DFT results

Compound; System; Method; Remark; Mean effective coordination number of Ge; Mean bond length of Ge [Å]; Mean Bader charge of Ge [e]; Mean change in the bond vectors far from the dopants [Å]
freestanding Hf0.5Zr0.5O2 membrane with (101) faces and 6 cation layers, derived from the tetragonal P42/nmc polymorph; indexed on a 3.6 × 3.6 × 5.2 Å cell, Hf and Zr in alternate planes, with 2 H2O taken up on each face, doped with 1 Ge for Hf per 45 Å² cell, dopants in the outermost cation layer at the face with the higher vacuum level before doping; r²SCAN+rVV10; not checked against measurements; 4.0; 1.792; 2.46; 0.01